Computed values

Sc3AlN4 in Pm-3m, neutral N vacancy (next to 6 Sc), 32-atom cell | PBEsol | theoretical widest DOS gap near the Fermi level E_F: 0.580 eV | theoretical E_LUMO − E_HOMO: 0.000 eV
GeSiO4 in P-421m, neutral O vacancy (next to 2 Ge and 1 Si), 24-atom cell, from the pure elements | PBE (remark: doubtful: it includes the strain energy of another functional's geometry) | formation enthalpy: 4.1 eV
MgTe, (11-20) film, about 9 Å thick, with S for the outermost Te | PBE | E_vac − E_VBM: 6.0 eV
HfNbC2 in R-3m | r2SCAN | D(E) averaged from about 0.4 eV below to about 0.4 eV above E_F: 0.292 states/eV per atom